DFT results

r2SCAN+rVV10 run on otherwise H-passivated Si(001)-2×1 surface with rebonded SB steps, reaction SiHCl(g) → SiHCl* (addition to dangling bonds; the Si atom bridges the two sites) at the two atoms of the upper terrace's last dimer (bare Si and bare Si), surface supercell of 4.73 nm² finished: Si–Si interatomic distance in the product geometry, shorter of the two new bonds = 2.32 Å, length of the longer of the two new Si–Si bonds in the product = 2.32 Å